DFT results

With GGA-PBEsol, we obtain for hexagonal TaVCN in P-6m2, No. 187 a volumetric mass density of 9.328 g/cm³, a mean nearest-neighbor separation of 2.056 angstrom, a cell parameter a of 3.562 angstrom, a c of 4.179 angstrom and an average distance from the V site to its 4 nearest neighbors of 2.065 angstrom.